Simulation summary

CsLaGeTe4 (P21) was studied in r²SCAN, an upper bound, where its ferroelectric switching barrier equals 13.8 meV/atom. Within r²SCAN, an upper bound, Zr2CeO6 (Pca2_1, no. 29) is found to have a ferroelectric switching barrier of 5.8 meV/atom.